Simulation summary

Crystal	Symmetry	Case	Functional	Remark	Result
RuCo2Ag	P3m1	(11-20) surface, 6.6 Å film	r2SCAN+rVV10	doubtful: it includes the strain energy of another functional's geometry	E$_{surf}$ 2.13 J m⁻²
PtSnSe$_4$	P-3m1	-	rev-vdW-DF2	-	DOS within ~0.4 eV of E$_F$ 0.218 states/eV per atom
In$_7$MgSr$_2$	P-4m2	neutral point defect $\mathrm{Sr_{Mg}}$, 40-atom simulation cell, with respect to the elemental phases	r2SCAN	-	energy of formation 0.46 eV
Sc2RhPd	P4/mmm	(110) surface, 4.5 Å film	PBEsol	-	calculated E$_{gap}$ 0.00 eV
Ga$_4$Mn$_3$(10-11) surface	R-3m	10.6 Å slab	HISS	-	magnetization M 1.71 μ_B/atom
Fe(001) surface	Fm-3m	10.2 Å slab	vdW-DF-C09	doubtful	magnetization M 1.75 μ_B/atom
Pb5SnS5Te	Cm	neutral Pb vacancy (site 1 of 5), 36-atom cell	HSE06	-	calculated maximum gap around the Fermi energy 1.540 eV; calculated occupied-unoccupied gap 1.540 eV
Hg$_4$CdSTe$_4$(100) surface	Imm2	6.8 Å slab	GAM	doubtful: it includes the strain energy of another functional's geometry	E$_{surf}$ 0.14 J m⁻²
Au6In2Sn	C2/m	(010) surface, 8.0 Å film	LDA	-	E$_{surf}$ 0.53 J m⁻²
Al$_2$ZnAu$_8$(001) surface	P-1	13.2 Å slab	SOGGA	-	E$_{vac}$ − E$_F$ 4.87 eV
SnLa$_5$Te$_4$	I4/m	-	rev-vdW-DF2	-	DOS within ~0.4 eV of E$_F$ 0.503 states/eV per atom
Ge$_2$Sb$_4$SeTe$_7$	Pm	point defect $\mathrm{Br_{Te}}$ (site 2 of 7), 1 of 14 replaced	rev-vdW-DF2	-	substitution energy -0.22 eV
Al$_3$MoTi$_2$	-	(100)-oriented film, thickness t ≈ 8 Å (ordered-cell indices), Ga substitution at the outermost Al sites	LDA	-	DOS within ~0.2 eV of E$_F$ 0.567 states/eV per atom
SbVO$_4$(001) surface	P2$_1$/c	5.2 Å slab	PBEsol+DMFT	not the ground state	maximum PM-phase persistent d-shell moment 0.062 Bohr magnetons; max. d-shell μ$_{inst}$ 1.485 Bohr magnetons
Cu$_2$AgO$_4$	C2/c	point defect $\mathrm{Cd_{Cu}}$, 1 of 8 replaced	AM05	doubtful: it includes the strain energy of another functional's geometry	substitution energy 0.23 eV
Ga$_4$AgCa(110) surface	C2/m	5.1 Å slab	r2SCAN	-	E$_{surf}$ 0.69 J m⁻²